DFT results

crystal & symmetry & functional & result \\
\hline
MoPd4Pt4 & I4/mmm & DFT-r2SCAN & electrons per atom (filled shells, Mo 4d) 4.9; band centre from the Fermi level (filled shells, Mo 4d) -3.69 eV; electrons per atom (filled shells, Pd 4d) 9.2; band centre from the Fermi level (filled shells, Pd 4d) -2.97 eV; electrons per atom (filled shells, Pt 5d) 8.9; band centre from the Fermi level (filled shells, Pt 5d) -3.52 eV \\
Ti$_{6}$FeSn$_{2}$ & No. 189 & DFT-r2SCAN & net moment 0.03 μB/atom \\
C$_{18}$H$_{14}$ClNO$_{4}$ & No. 2 & r2SCAN+rVV10 & theoretical band gap 3.29 eV \\
ScNiAl & No. 62 & DFT-r2SCAN & mean Bader basin volume (Sc) 11.3 Å³; mean Bader basin volume (Ni) 25.0 Å³; mean Bader basin volume (Al) 11.0 Å³ \\
Na$_{4}$U$_{3}$S$_{8}$ & No. 166 & r2SCAN+rVV10 & sizes of spin moments (with spin-orbit coupling, U) 1.79 μB; net spin moment (with spin-orbit coupling) 5.67 μB per formula unit \\
Mg4PtCu & I422 & DFT-r2SCAN & volume 18.1 Å³/atom \\
NiPd$_{2}$Bi$_{4}$ & No. 12 & DFT-r2SCAN & resistivity times mean free path along worst axis 16.5 ×10⁻¹⁶ Ω m² \\
SrPtCuAs$_{2}$ & No. 129 & DFT-r2SCAN & bulk modulus 95 GPa \\